Computed values

| crystal | symmetry | method | bulk modulus K [GPa] |
|---|---|---|---|
| Ba6BiTe2I3 | #12 | r2SCAN+rVV10 | 28 |
| C8H8ClCuN2 | P-1 | r2SCAN+rVV10 | 14 |
| V4FeRu5 | #123 | r2SCAN meta-GGA | 247 |
| Hf5Si4 | #92 | r2SCAN meta-GGA | 153 |